| Crystal | Space group | System | Method | Remark | Result |
|---|---|---|---|---|---|
| RhCo | P-3m1 | - | HISS | - | mean density of states in a window of roughly ±0.2 eV centred on E_F 0.310 states/eV per atom; spin polarisation of the electronic states near the Fermi level -40.68 %; highest spin moment of any atom 2.279 Bohr magnetons |
| monoclinic S2 Sc6 Se1 Te3 | C2/m | (010) surface plane, 17.4 Å film | r2SCAN+SOC | - | mean density of states in a window of roughly ±0.2 eV centred on E_F 0.618 states/eV per atom |
| TaPt | P4/nmm | - | WC | - | mean density of states in a window of roughly ±0.2 eV centred on E_F 0.480 states/eV per atom; average Fermi velocity 5.140 10⁵ m/s |
| tetragonal Ni1 Ti4 Zn1 | P4/mmm | (110) surface plane, 8.4 Å film | DFT (r2SCAN) | - | mean density of states in a window of roughly ±0.2 eV centred on E_F 0.829 states/eV per atom; highest spin moment of any atom 1.157 Bohr magnetons |
| orthorhombic Au1 Cu5 | Cmmm | (100) surface plane, 7.3 Å film | hybrid DFT (HSE06) | doubtful: the k-mesh, or the interpolation on it, may be too coarse | mean density of states in a window of roughly ±0.2 eV centred on E_F 0.321 states/eV per atom |
| tetragonal Rh1 V1 | P4/mmm | (110) surface plane, 21.0 Å film | r2SCAN+rVV10 | - | mean density of states in a window of roughly ±0.2 eV centred on E_F 1.039 states/eV per atom |
| Ca2MgPd2 | Immm | - | hybrid DFT (HSE06) | - | mean density of states in a window of roughly ±0.2 eV centred on E_F 0.334 states/eV per atom |
| hexagonal Ru5 Ta1 | P-62m | (10-10) surface plane, 8.2 Å film | DFT (PBEsol) | - | mean density of states in a window of roughly ±0.2 eV centred on E_F 1.238 states/eV per atom |
| tetragonal Mo4 Ta1 W5 | P4/mmm | (110) surface plane, 8.9 Å film | hybrid DFT (HSE06) | - | mean density of states in a window of roughly ±0.2 eV centred on E_F 0.600 states/eV per atom |
| tetragonal Ge1 Ru5 Si4 | P4/mmm | (110) surface plane, 6.2 Å film | N12 | - | mean density of states in a window of roughly ±0.2 eV centred on E_F 0.537 states/eV per atom |
| tetragonal Mo2 Ti1 | I4/mmm | (110) surface plane, 6.6 Å film | hybrid DFT (HSE06) | - | mean density of states in a window of roughly ±0.2 eV centred on E_F 0.827 states/eV per atom |
| Ti4N3 | R-3m | - | hybrid DFT (HSE06) | - | mean density of states in a window of roughly ±0.2 eV centred on E_F 0.341 states/eV per atom |
| monoclinic Ag3 Ga2 Sr1 | C2/m | (110) surface plane, 4.1 Å film | DFT (r2SCAN) | - | mean density of states in a window of roughly ±0.2 eV centred on E_F 0.559 states/eV per atom |
| MgCuSb | P63mc | - | r2SCAN+SOC | - | mean density of states in a window of roughly ±0.2 eV centred on E_F 0.082 states/eV per atom |
| La5 Ru1 Te4 | - | (001)-oriented slab, about 10 Å thick (on the ordered crystal's own axes) | hybrid DFT (HSE06) | - | mean density of states in a window of roughly ±0.2 eV centred on E_F 0.500 states/eV per atom |
| Nb3WMo2 | Cmmm | (100) surface, 4.5 Å film | HSEsol | - | mean density of states in a window of roughly ±0.2 eV centred on E_F 0.840 states/eV per atom |
| tetragonal Nb1 Ta7 | I4/mmm | - | r2SCAN+SOC | - | mean density of states in a window of roughly ±0.2 eV centred on E_F 1.337 states/eV per atom |
| hexagonal C2 Ge1 Sn1 Ti4 | P-6m2 | - | r2SCAN+rVV10 | - | mean density of states in a window of roughly ±0.2 eV centred on E_F 0.395 states/eV per atom |
| Ba1 Sr1 | - | (001)-oriented slab, about 10 Å thick | BEEF-vdW | - | mean density of states in a window of roughly ±0.2 eV centred on E_F 1.431 states/eV per atom |
| cubic Al1 Ir1 Ta1 Tc1 | F-43m | (110) surface plane, 6.5 Å film | HSE12s | - | mean density of states in a window of roughly ±0.2 eV centred on E_F 0.438 states/eV per atom |
| RhPtNiGa | F-43m | - | DFT (r2SCAN) | - | mean density of states in a window of roughly ±0.2 eV centred on E_F 0.981 states/eV per atom; average Fermi velocity 2.089 10⁵ m/s; spin polarisation of the electronic states near the Fermi level -82.29 %; highest spin moment of any atom 0.829 Bohr magnetons |
| Pt4CuSn | C2/m | (100) surface, 6.6 Å film | DFT (r2SCAN) | - | mean density of states in a window of roughly ±0.2 eV centred on E_F 0.684 states/eV per atom |
| tetragonal Ag1 Y3 Zn2 | P4/mmm | (110) surface plane, 10.0 Å film | r2SCAN+SOC | - | mean density of states in a window of roughly ±0.2 eV centred on E_F 0.881 states/eV per atom |
| rhombohedral Au1 Co1 In2 Sb2 | R-3m | (11-20) surface plane, 6.7 Å film | DFT (r2SCAN) | - | mean density of states in a window of roughly ±0.2 eV centred on E_F 0.545 states/eV per atom |
| Ca2Ag3In2 | C2/m | (100) surface, 10.2 Å film | DFT-LDA | - | mean density of states in a window of roughly ±0.2 eV centred on E_F 0.602 states/eV per atom |
| orthorhombic Co1 Hf1 Si2 | Cmcm | - | r2SCAN+rVV10 | - | mean density of states in a window of roughly ±0.2 eV centred on E_F 0.376 states/eV per atom |
| trigonal Se1 Ta1 Te1 | P3m1 | two-dimensional structure, 4 layers | r2SCAN+D3(BJ) | - | mean density of states in a window of roughly ±0.2 eV centred on E_F 0.621 states/eV per atom |
| Ti4In3 | - | (0001) film, about 12 Å thick ({0001} on the underlying hexagonal axes) | DFT (PBEsol) | - | mean density of states in a window of roughly ±0.2 eV centred on E_F 1.329 states/eV per atom |
| trigonal C3 Nb1 Ti2 | P-3m1 | (11-20) surface plane, 9.2 Å film | DFT (r2SCAN) | - | mean density of states in a window of roughly ±0.2 eV centred on E_F 0.367 states/eV per atom |
| trigonal Al7 Zn2 | P-31m | (10-10) surface plane, 8.5 Å film | HISS | - | mean density of states in a window of roughly ±0.2 eV centred on E_F 0.265 states/eV per atom |
| cubic Ag1 Ba1 Pd1 Sr1 | F-43m | (110) surface plane, 13.5 Å film | DFT (PBEsol) | - | mean density of states in a window of roughly ±0.2 eV centred on E_F 0.612 states/eV per atom |
| UReB4 | Cmmm | (010) surface, 13.9 Å film | r2SCAN+SOC | - | mean density of states in a window of roughly ±0.2 eV centred on E_F 0.712 states/eV per atom |